First-principles data

We ran RPBE//rev-vdW-DF2 on MoCl5(g) + (3/2) Si3H8(g) = MoSi2(s) + (5/2) SiCl2(g) + 6 H2(g) (remark: this method missed its lab check, putting depositions too far uphill) and found that its electronic energy of reaction is -1.42 eV, its ΔG at 200 °C with each gas at 1 bar is -4.96 eV, its ΔG at 300 °C with each gas at 1 bar is -5.61 eV and its ΔG at 400 °C with each gas at 1 bar is -6.28 eV. We ran HSE06 hybrid DFT on a Ni dopant on a La site (Ni_La) in hexagonal lanthanum sesquioxide (P-3m1) (spin state with total moment 2 μB for defect charge -1 and 1 μB for defect charge -2, metastable form of the defect at charge -2) (remark: it has rearranged away from the named sites) and found that its (-/2-) CTL above the VBM is 3.56 eV and its (-/2-) CTL below the CBM is 1.68 eV. When the band of the O-H stretch of hydrogen-bonded OH bonded to Si (one mode per cell) at the reacting site after the step O-HfCl3* + O → O-HfOCl2* + Cl (earlier: HfCl4 binds at O-H and loses Cl as HCl) on α-cristobalite SiO2(101) surface with 4.9 single silanol groups per nm² (A_cell = 1.6 nm²) is calculated with r2SCAN+rVV10 (remark: the product may have lower forms), the average length of the stretching bonds is 0.981 Å, the Cartesian force constant of the bonded pair projected onto the bond axis is 40.1 eV/Å² and the H-bond length d(H···O) is 1.72 Å. We ran r2SCAN meta-GGA on a Zn atom (bonded to 4 O; 2.51 Å from the defect) at an O vacancy (charge 0; the missing O was bonded to 2 In and 2 Zn; nearest metals In at 1.6 Å, In at 1.8 Å, Zn at 2.3 Å, Zn at 2.5 Å and Zn at 3.2 Å) in amorphous 3:1:1 indium-gallium-zinc oxide (remark: such values missed their lab check; a learned potential made the glass; includes a lasting rearrangement of the glass) and found that its ⁶⁷Zn C_Q is 26.3 MHz and its EFG tensor asymmetry is 0.73.